DFT results

B2AsP [P3m1] by DFT (r2SCAN) → calculated bandgap 1.1 eV
Cu2Nb2Se3S [P2_1/m] by hybrid DFT (HSE06) → calculated bandgap 0.1 eV
BaBeSiO2F4 [P2_1/m] by hybrid DFT (HSE06) → calculated bandgap 7.4 eV
MoPt2 [P2/m] by DFT (r2SCAN) → calculated bandgap 0.0 eV